DFT results

crystal; symmetry; theory; remark; phonon frequency ω of the strongest Raman-active mode with 120 < ω < 400 cm⁻¹ [1/cm]
Ca3Al2O6; I4/mmm; r²SCAN; with a line 99% as strong at 300 cm⁻¹; 130